{"compound": "AgLaF₄", "space_group": "R3̄m, rhombohedral", "system": "v(La) (q = 0), 24-atom cell, from the pure elements", "method": "PBE", "remark": "doubtful", "defect formation energy [eV]": 13.4}
{"compound": "SnHfS₂Se₂", "space_group": "P3m1, trigonal", "system": "Ga(Sn), 1 in 4", "method": "HSE06", "computed HOMO-LUMO energy gap ΔEHL [eV]": 0.000}